Formula; Space group; Case; Method; Remark; Formation energy [eV]
WRh₅; Amm2; neutral vacant Rh site (Va(Rh)) (site 5 of 5), 36-atom cell, W-rich; r2SCAN+SOC; doubtful: it includes the strain energy of another functional's geometry; 2.1